Calculated properties

| Compound | Space group | System | Method | Remark | Result |
|---|---|---|---|---|---|
| monoclinic HfO2 | P21/c | Sr on Hf's site next to interstitial Li, net spin 0 μB at charge +1 and 1 μB at charge 0 | HSE06 | one charge is never the lowest (negative U); such energies were too low in their lab check | vertical emission energy for radiative electron capture at charge state +1 0.14 eV |
| m-zirconium(IV) oxide | - | Ti on the Zr site, net magnetization 2 μB (q = +2), 1 μB (q = +1) | HSE06 | the same atoms are lower as another defect; such energies were too low in their lab check | vertical emission energy for radiative electron capture at charge state +2 3.53 eV |
| 4H-carborundum | - | Al on the C site, at the h site of C, total magnetic moment 2 μ_B for q = +1 and 1 μ_B for q = 0 | HSE06 | the same atoms are lower as another defect; the spin is unsure; such energies were too low in their lab check | vertical emission energy for radiative electron capture at charge state +1 1.42 eV; vertical optical ionization energy, electron to the conduction band, initial charge state 0 2.18 eV; vertical emission energy for radiative capture of a hole by the defect in charge state 0 0.96 eV; Franck-Condon photoionization energy for hole release from charge +1 1.72 eV |
| alpha-quartz SiO2 | P3221 | S on O's site next to Sn on Si's site, net spin 0 μB at charge +2 and 1 μB at charge +1, in a metastable form at charge +1 | HISS | it has rearranged away from the named sites; one charge is never the lowest (negative U); such values missed their lab check | vertical emission energy for radiative electron capture at charge state +2 4.00 eV; vertical optical ionization energy, electron to the conduction band, initial charge state +1 8.14 eV; vertical emission energy for radiative capture of a hole by the defect in charge state +1 0.83 eV; Franck-Condon photoionization energy for hole release from charge +2 4.97 eV |